First-principles data

We ran r2SCAN meta-GGA on Hf5ZrC3N3 (space group P3m1) and found that its a-axis length is 3.253 Å and its cell parameter along the c axis is 15.92 Å. When a germanium-for-arsenic substitution (Ge_As) in MgPd7As2Te2 (space group I4/mmm) (sublattice concentration 1/4) is calculated with r2SCAN meta-GGA, the ΔE_sub is 0.33 eV. When a phosphorus-for-sulfur substitution (P_S) (next to 6 Mg) in MgPbSSe (space group P-6m2) (sublattice concentration 1/8) is calculated with DFT (PBEsol) (remark: doubtful), the net magnetic moment of the simulation cell (spin only) is 0.216 Bohr magnetons and the maximum atom-resolved spin moment is 0.073 Bohr magnetons. When the (010) surface plane of copper hafnium sulfide Cu2HfS3 (space group P21/m) (3.6 Å thick) is calculated with r2SCAN meta-GGA, the valence band maximum below the vacuum level is 5.47 eV.